Task: estimate the DFT (r2SCAN) result for SrRh5P2 (No. 71).
Answer: compression modulus 166 GPa

Task: estimate the DFT (r2SCAN) result for Ba3O2 (No. 109).
Answer: compression modulus 19 GPa

Task: estimate the r2SCAN+D4 result for AlSe (No. 160).
Answer: compression modulus 29 GPa

Q: What does DFT (r2SCAN) give for Mg14ZnBi (No. 187)?
A: The compression modulus is 42 GPa.

Task: estimate the DFT (r2SCAN) result for GdFe4Ga8 (No. 139).
Answer: compression modulus 99 GPa

Task: estimate the r2SCAN+U result for MoP2O7 (No. 5).
Answer: compression modulus 128 GPa

Q: What does r2SCAN+U give for PbNiF6 (No. 148)?
A: The compression modulus is 32 GPa.

Task: estimate the DFT (r2SCAN) result for rutile-type ZrO2.
Answer: compression modulus 213 GPa
As measured, ZrO2 (phase not stated) has a bulk modulus of 212 GPa.

Task: estimate the r2SCAN+rVV10 result for YNi2Ge2 (No. 139).
Answer: compression modulus 133 GPa

Task: estimate the DFT (r2SCAN) result for MgCoF6 (No. 148).
Answer: compression modulus 24 GPa

Q: What does DFT (r2SCAN) give for Ti6Al2C (P-3m1)?
A: The compression modulus is 128 GPa.

Task: estimate the r2SCAN+U result for rutile FeF2 (No. 136).
Answer: compression modulus 108 GPa
In the lab, it shows a bulk modulus of 100 GPa.

Q: What does r2SCAN+D4 give for Pt5Ag7 (No. 164)?
A: The compression modulus is 175 GPa.

Q: What does DFT (r2SCAN) give for Nb5Ga3 (I4/mcm)?
A: The compression modulus is 176 GPa.

Q: What does r2SCAN+rVV10 give for Ni2PdS4 (No. 74)?
A: The compression modulus is 103 GPa.

Task: estimate the DFT (r2SCAN) result for Ni3B (No. 62).
Answer: compression modulus 251 GPa

Q: What does DFT (r2SCAN) give for Li2CoIn8 (No. 123)?
A: The compression modulus is 49 GPa.

Q: What does DFT (r2SCAN) give for MgPdTe (F-43m)?
A: The compression modulus is 83 GPa.

Q: What does r2SCAN+rVV10 give for Te2O5 (No. 4)?
A: The compression modulus is 56 GPa.

Task: estimate the DFT (r2SCAN) result for ilmenite-type ZnGeO3.
Answer: compression modulus 195 GPa

Q: What does DFT (r2SCAN) give for Fe5CoGa2 (No. 55)?
A: The compression modulus is 163 GPa.

Q: What does DFT (r2SCAN) give for KBaGdWO6 (No. 216)?
A: The compression modulus is 144 GPa.

Q: What does r2SCAN+rVV10 give for Cu2HgSiSe3S (No. 8)?
A: The compression modulus is 73 GPa.

Q: What does r2SCAN+rVV10 give for La3Co2TlSn6 (No. 65)?
A: The compression modulus is 75 GPa.